Formula & Space group & Method & Formation energy from the elements [eV atom⁻¹] \\
\hline
famatinite-type InGa3P4 & I-42m & PET-OMat-S (machine-learned potential) & -0.36 \\